First-principles data

Within HSE06 hybrid DFT, NiAs-type ScTe (ε_[11-20] = -0.8%, uniaxial) (remark: doubtful) is found to have a mean Fermi velocity of 5.089 10⁵ m/s.

SnSe2 in R-3m was studied in HLE17, where its theoretical band gap equals 1.0 eV. As measured, SnSe2 (P-3m1) has a band gap of 1.02 eV.

Within rev-vdW-DF2, InSb3S3Te3 in Pm (cell parameters taken from BiSb3S3Te3) (remark: doubtful: the gap is so narrow that the bands may be crossed or inverted) is found to have a theoretical band gap of 0.1 eV.

Within DFT (PBEsol), CrSi in P21/c (ε_[100] = -1%, uniaxial) is found to have a density of states within about 0.2 eV of the Fermi level of 0.672 states/eV per atom, an energy relative to the unstrained cell of 1.376 meV/atom and a uniaxial stress, positive in tension of -3.904 GPa.